Simulation summary

Q: What does HISS give for Zn-on-Hf substitutional defect near the amorphous HfO<sub>2</sub>/amorphous InGaZnO<sub>4</sub> heterointerface (a-HfO<sub>2</sub> side, 1.3 Å from interface 2, site with 6 O nearest neighbors) (remark: one site in one model; includes a wider rearrangement of the stack; involves a charge at which the stack's own anions bond to each other; the same calculation in HSE06 missed its lab check)?
A: The thermodynamic transition level ε(+2/0) relative to the valence band maximum of amorphous InGaZnO<sub>4</sub> is 2.16 eV and the thermodynamic transition level ε(0/-2) relative to the valence band maximum of amorphous InGaZnO<sub>4</sub> is 2.62 eV.

Task: estimate the HSE06 result for N on O's site with added H near the interface of amorphous SiO2 on amorphous InGaZnO4 (6.5 Å into the amorphous InGaZnO4 from interface 1) (remark: one site in one model; the glass itself may hold the carrier; the passivant doesn't stay bonded at the defect; includes a wider rearrangement of the stack; an unsure charge correction; this method missed its lab check).
Answer: thermodynamic transition level ε(+6/+5) relative to the valence band maximum of amorphous InGaZnO<sub>4</sub> 1.94 eV and thermodynamic transition level ε(+5/0) relative to the valence band maximum of amorphous InGaZnO<sub>4</sub> 2.21 eV

Q: What does HSE06 give for V_O + N near the interface of a-Al<sub>2</sub>O<sub>3</sub> on a-InGaZnO<sub>4</sub> (6.6 Å deep in a-InGaZnO<sub>4</sub>, measured from interface 2) (remark: one site in one model; a metastable level; the glass itself may hold the carrier; includes a wider rearrangement of the stack; its depth differs with its charge; this method missed its lab check)?
A: The thermodynamic transition level ε(+1/0) relative to the valence band maximum of amorphous InGaZnO<sub>4</sub> is 1.86 eV.